Simulation summary

Calculations on Sn2Ge2SSe3 (space group R-3m, #166) ((0001)-plane biaxial strain: +2.4%, cell clamped out of plane) with PBE yield a calculated band gap of 0.00 eV.